Calculated properties

When a neutral indium vacancy defect (Vac_In) in SrPdIn (Pnma, orthorhombic) (under indium-rich conditions) is calculated with r2SCAN, the unrelaxed formation energy is 2.04 eV and the change of net moment is 0.0 μB.

We ran r2SCAN on a neutral palladium vacancy defect (Vac_Pd) in MnPd2 (Pnma, orthorhombic) (Pd-rich chemical potential, lattice site 4c, frac. coords. [0.1, 0.25, 0.76]) and found that its unrelaxed formation energy is 1.70 eV and its change of net moment is 0.2 μB.

When a neutral nickel vacancy defect (Vac_Ni) in Ca6Ni2Ag (Immm, orthorhombic) (4g position, fractional coordinates 0, 0.12, 0, Ni-rich chemical potential) is calculated with r2SCAN, the unrelaxed formation energy is 0.52 eV and the change of net moment is 0.0 μB.

When a neutral platinum vacancy defect (Vac_Pt) in NiPt3Si4 (P2_1/m, monoclinic) (in the platinum-rich limit, 2e position at fractional coordinates 1.0, 0.25, 0.84) is calculated with r2SCAN, the unrelaxed formation energy is 2.58 eV and the change of net moment is 0.0 μB.